Simulation summary

2H-stacked WS2 (P63/mmc) in which tantalum substitutes for 2% of the tungsten atoms (impurity density 3.7×10²⁰ cm⁻³), bulk layered crystal, periodic array of neutral dopants, at the undoped r2SCAN+rVV10 lattice, site symmetry -6m2 / r²SCAN+rVV10 (remark: not checked against measurements) / avg. NN bond length at the Ta atom: 2.443 Å / Ta off-center displacement: 0.00 Å / ⟨dNN⟩ of the replaced atom in the pure host: 2.409 Å
adsorbate-free Ru (0001) facet, surface Ru atom (bonded to 9 Ru, and to C of the adsorbate; 0.1 Å above the adsorbate-free surface's top heavy atom) beside the adsorbed product of the step Me* → CH2* + H* (earlier: Me is adsorbed alone), adsorbed at a surface density of 0.99 × 10¹⁴ per cm² / r²SCAN ΔSCF on r²SCAN+rVV10 geometries (remark: the product may have lower forms) / Ru 3d5/2 binding energy (referenced to the Fermi level, calibrated to one measured line): 279.77 eV / Ru 3d5/2 CLS relative to the substrate component: -0.22 eV / ΔBE_initial(Ru 3d5/2) vs. substrate peak: -0.17 eV / final-state contribution to the Ru 3d5/2 core-level shift relative to the substrate peak: -0.05 eV
the reaction Ti(NH2)I2* + H* → Ti(NH2)I* + HI* on N/Ti-terminated TiN(100) / harmonic transition-state theory on rev-vdW-DF2 (remark: this method missed its lab check on barriers; only an estimate, as no saddle converged) / log10(kf/s⁻¹) at 200 °C, per site at unit coverages: -5.5 / log10(kf/s⁻¹) at 300 °C, per site at unit coverages: -2.1 / log10(kf/s⁻¹) at 400 °C, per site at unit coverages: 0.2 / log10 of the reverse rate constant in s⁻¹ at 300 °C, per site at unit coverages: 13.0
CF2 adsorbed on GaN(0001), with OH on three in four of the top Ga atoms and H2O on the rest, coverage 0.95 per nm², intact / r²SCAN+rVV10 (remark: the slab has an unscreened polarization field; the surface is metastable, as it has a lower form; at best metastable, as a reacted form is lower in r2SCAN+rVV10) / closest bonding distance of adsorbate C to surface O: 1.47 Å / length of the shortest O-H···F H-bond, measured from the surface H atom to the acceptor: 1.89 Å / largest C-F bond length change upon adsorption: 0.107 Å
freestanding anatase (I41/amd) TiO2 (100) slab with 7 cation layers, no adsorbates / r²SCAN+rVV10 (remark: not checked against measurements) / mean Bader charge of the cations in cation layer 1, counted inward from the surface and averaged over the two faces: 2.28 e / mean Bader charge of the cations in cation layer 2, counted inward from the surface and averaged over the two faces: 2.33 e / mean Bader charge of the cations in cation layer 3, counted inward from the surface and averaged over the two faces: 2.37 e / mean Bader charge of the cations in cation layer 4, counted inward from the surface and averaged over the two faces: 2.36 e
gaseous Cu(NHMe), name: (methylamido)copper / CCSD(T)//ωB97X-D3(BJ) (remark: not checked against measurements) / vertical IE: 7.62 eV / IP_ad: 7.25 eV / electron affinity at the fixed neutral geometry: 0.68 eV / adiabatic EA: 0.71 eV / vertical detachment energy (VDE) of the anion: 0.80 eV
gas-phase reaction MoO2Br2 + Si(OH)(OSiH3)3 → MoO(OSi(OSiH3)3)(OH)Br2, second reactant: a molecular model of a lone silanol; surface modeled: silica / ωB97M-V//ωB97X-D3(BJ) (remark: not checked against measurements) / activation enthalpy at 298 K relative to the separated reactants on the singlet surface: 60.4 kJ mol⁻¹
gaseous TeO2Br, name: bromodioxotellurium / ωB97M-V//ωB97X-D3(BJ) (remark: spin-contaminated) / O 2p component of the MO emptied upon vertical ionization: 74 % / Br 4p component of the MO emptied upon vertical ionization: 10 % / Te 5s component of the MO emptied upon vertical ionization: 7 % / Te 5p component of the MO emptied upon vertical ionization: 6 % / r_rms of the orbital vacated on vertical ionisation: 1.7 Å
monoclinic HfO2(010) between TiN(001) electrodes with 3.7 more O per nm², O atom (bonded to 1 H at 0.97 Å, 1 Ti at 2.05 Å and 1 Hf at 2.06 Å; bonded to the added H; 2.0 Å into the monoclinic HfO2(010) from the electrode's outer plane) at interstitial H (2.2 Å into the monoclinic HfO2(010) from the electrode's outer plane) in a stack / PBEsol ΔSCF on r²SCAN geometries (remark: atoms' shifts narrowly missed their lab check; one small model of the interface) / O 1s chemical shift relative to the same atom in the absence of the defect: 1.85 eV / O 1s core-level shift in the initial-state approximation, with respect to the same atom in the absence of the defect: 0.84 eV / final-state contribution to the O 1s core-level shift relative to the same atom without the defect: 1.01 eV
Hf0.5Zr0.5O2 (Pca2₁), zero external stress, one Hf16Zr16O64 SQS supercell, one domain, index 1 for the long axis and 3 for the polar axis, pointing along P relative to fluorite / r²SCAN+rVV10 (remark: not checked against measurements) / elastic modulus C44: 93 GPa / elastic modulus C55: 95 GPa / elastic modulus C66: 135 GPa
the reaction SiH4* + Br* → SiH3* + HBr* on Si-terminated Mo3Si(110) / optB88-vdW//rev-vdW-DF2 (remark: not checked against measurements) / reaction energy with each species adsorbed separately: 1.19 eV
an antiparallel bilayer of ZrS2 on H-MoTe2 in AbA BaC stacking, sites lettered from the bottom, anions in capitals, strained to a common lattice / HSE06-D3(BJ) on r²SCAN+rVV10 geometries (remark: not checked against measurements) / change in electrostatic potential from the bottom vacuum to the top vacuum: -78.0 mV
gas-phase reaction Zr(NMe2)3(OMe) → Zr(NMe2)3 + OMe / a collision-limit estimate on CCSD(T)//PBE0-D3(BJ) (remark: not checked against measurements) / upper-bound log10 k(p→∞) at 200 °C, with k in s⁻¹: -35.2 / upper-bound log10 k(p→∞) at 300 °C, with k in s⁻¹: -25.8 / upper-bound log10 k(p→∞) at 400 °C, with k in s⁻¹: -19.2
organosilicate glass (SiCOH) with CH2 as a quarter of its bridges (modelled as Si32C16O48H32), one HCl molecule, at one cell's bottleneck, centred 1.45 Å from the nearest atom of the undisturbed glass, closest contact H to O 1.93 Å / transition-state theory on r²SCAN+rVV10 (remark: not checked against measurements; the glass is a bond-switching model; may hold only below about 10^4 Pa; what the saddle joins is unconfirmed; a lower path may be missing; the top is approximate, as no saddle converged; uncertain by an order of magnitude or more; a real film may be far more permeable) / cell-specific log10 permeability (mol/(m s Pa), dilute gas, T = 25 °C): -24.1
an isolated pair of neutral Kr and Tc atoms, lowest electronic state found, relative to the separate atoms / scalar-relativistic ωB97M-V (remark: not checked against measurements) / interatomic potential energy U(r) at r = 0.3 Å: 9580.2 eV / interatomic potential energy U(r) at r = 0.35 Å: 6405.6 eV / interatomic potential energy U(r) at r = 0.4 Å: 4508.0 eV / interatomic potential energy U(r) at r = 0.45 Å: 3257.4 eV / interatomic potential energy U(r) at r = 0.5 Å: 2322.3 eV / interatomic potential energy U(r) at r = 0.6 Å: 1263.8 eV
cubic scandium sesquioxide, Al_Sc, lowest-energy configuration for each charge state / DFT (r2SCAN) (remark: not checked against measurements) / Ω_rel for q = +1 with EF at the valence-band maximum: -6.3 Å³ / relaxation volume in charge state +1 with the Fermi level at the conduction band minimum: -4.9 Å³
single gas-phase pair of neutral Cl and Sc atoms, spin-polarized (unrestricted), lowest state found / scalar-relativistic r²SCAN / expectation value of the total spin-squared operator S² at r = 0.45 Å: 0.00 / expectation value of the total spin-squared operator S² at r = 0.5 Å: 6.01 / expectation value of the total spin-squared operator S² at r = 0.6 Å: 6.01 / expectation value of the total spin-squared operator S² at r = 0.7 Å: 1.18 / expectation value of the total spin-squared operator S² at r = 0.8 Å: 6.00 / expectation value of the total spin-squared operator S² at r = 0.9 Å: 6.00
h-BN [P63/mmc], Ge on B's site / hybrid DFT (HSE06) (remark: this method missed its lab check on levels) / spectral width of the emission at T = 300 K (h⁺ capture, initial q = 0): 0.82 eV
GaN (P63mc) at a doping level of 1.2×10²¹ cm⁻³ (2.78% substitution of Ga by Ge), regularly spaced neutral dopants, constrained to the pristine r2SCAN cell, no SO coupling / DFT (r2SCAN) (remark: not checked against measurements) / zone-folding-corrected Fermi velocity ratio vF(doped)/vF(undoped band): 1 / spectral weight retained by the unfolded band at EF: 96 % / germanium admixture in the band at the Fermi energy: 3.0 % / projection of the pristine host band onto the atom the dopant replaces, at the Fermi surface: 1.0 %
hafnon (hafnium(IV) silicate), V_Hf, q = 0 / DFT (r2SCAN) / average net Bader charge of 2 oxygen atoms at a distance of 1.9 Å from the defect centre: -0.79 e / average net Bader charge of 2 oxygen atoms at a distance of 2.2 Å from the defect centre: -1.43 e / average net Bader charge of 2 oxygen atoms at a distance of 2.3 Å from the defect centre: -0.84 e / average net Bader charge of 2 oxygen atoms at a distance of 2.5 Å from the defect centre: -1.45 e / average net Bader charge of 2 silicon atoms at a distance of 3.0 Å from the defect centre: 3.18 e / average net Bader charge of 2 silicon atoms at a distance of 3.5 Å from the defect centre: 3.17 e
wurtzite ZnO [P63mc], Si on Zn's site next to a vacancy of Zn, charge +1, spin 1/2, about C1 symmetry, nucleus: Zn with 4 O at 1.94 to 2.00 Å, 2.0 Å from the atom with the most spin, the lower in isotropic coupling's size of 2 such / hybrid DFT (HSE06) (remark: the isotropic part lacks core polarization) / ⁶⁷Zn isotropic hyperfine interaction A_iso: -17.7 MHz / Zn-67 anisotropic HFCC A_dip (A∥ = A_iso + 2A_dip): -1.63 MHz
gas-phase dissociative ionization e⁻ + GaH2(OEt) → GaH2⁺ + OEt + 2 e⁻ / PBE0-D3(BJ)//ωB97X-D3(BJ) (remark: not checked against measurements; a structure keeps a stray imaginary mode) / reaction threshold energy from thermochemistry at 0 K: 10.82 eV
adsorbed SiF2 on the Ni-terminated (100) surface of δ-Ni2Si (axis convention b < a < c) / rev-vdW-DF2 (remark: this method missed its lab check on binding energies) / ΔG of adsorption at 200 °C and a pressure of 10 Pa, harmonic adsorbate model: -0.97 eV / ΔG of adsorption at 300 °C and a pressure of 10 Pa, harmonic adsorbate model: -0.72 eV / ΔG of adsorption at 400 °C and a pressure of 10 Pa, harmonic adsorbate model: -0.47 eV
loss of iodine to the surface, cyclo[C(CH2CH3)(SiI3)CHCHCHCH]* → cyclo[C(CH2CH3)(SiI2)CHCHCHCH]* + I*, on Ru/Si-terminated CsCl-type RuSi(110) / r²SCAN+rVV10//rev-vdW-DF2 (remark: not checked against measurements) / reaction energy with each species adsorbed separately: -2.17 eV